* orthorhombic intermetallic MnFeCo<sub>20</sub>Ni<sub>2</sub> in #38: PET-OMat-S (machine-learned potential) transverse elastic wave velocity in the polycrystal 3.202 km s⁻¹, Debye temperature (elastic) 474.0 K
* Mg3ZnAg2F10 in Cm: PET-MAD-S 1.6 (machine-learned potential) transverse elastic wave velocity in the polycrystal 2.460 km s⁻¹, Debye temperature (elastic) 354.8 K